Simulation summary

- double perovskite Sr2CaReO6: r²SCAN (remark: the magnetic order is undecided) largest atom-resolved magnetic moment 0.43 Bohr magnetons, μ_0M_s 0.08 T, abs((N_↑ − N_↓)/(N_↑ + N_↓)) at E_F 100 %, E(lowest non-FM order) − E(FM) 2 meV per magnetic atom